Simulation summary

1. N on O's site in amorphous In-Ga-Zn oxide (In:Ga:Zn = 2:1:3), at an O site originally bonded to Ga at 1.86 Å, Zn at 1.99 Å, Zn at 2.07 Å, In at 2.24 Å: DFT-r2SCAN (remark: a learned potential made the glass; not checked against measurements, and a related check on crystals missed; the RPA puts such levels lower in energy; one site in one model) transition level below conduction band (+1/-1) 1.04 eV
2. O_i in a-In-Ga-Zn-O (In:Ga:Zn = 1:1:2), peroxide site, bond lengths at q = 0: O(1)–Ga 1.89 Å, O(1)–Ga 1.97 Å, O(2)–Zn 2.10 Å, O(2)–In 2.14 Å: DD-PBE0 (remark: a learned potential made the glass; not checked against measurements, and a related check on crystals missed; a single hole may be bound too weakly; one site in one model) transition level below conduction band (0/-1) 1.18 eV, transition level above valence band (0/-1) 2.39 eV
3. nitrogen incorporated in place of oxygen in an amorphous Ga-Zn-O network (Ga-to-Zn ratio of 1 to 1), O site originally coordinated by Ga (1.80 Å) and two Zn (1.85 and 1.96 Å): HISS (remark: a learned potential made the glass; not checked against measurements, and a related check on crystals missed; a single hole may be bound too weakly; one site in one model) transition level below conduction band (+1/0) 2.08 eV, transition level below conduction band (0/-1) 1.26 eV, transition level above valence band (+1/0) 1.91 eV, transition level above valence band (0/-1) 2.73 eV
4. N occupying the oxygen site in amorphous 2:2:1 In-Ga-Zn oxide, O site originally coordinated by Ga (1.89 Å) and two In (2.08 and 2.09 Å): DFT-HSE06 (remark: a learned potential made the glass; not checked against measurements, and a related check on crystals missed; the RPA puts such levels lower in energy; one site in one model) transition level below conduction band (+1/-1) 0.58 eV